Computed values

hexagonal LiMgGa4 (space group P-6m2); r2SCAN; (ρλ)_max (worst transport axis): 16.5 ×10⁻¹⁶ Ω m²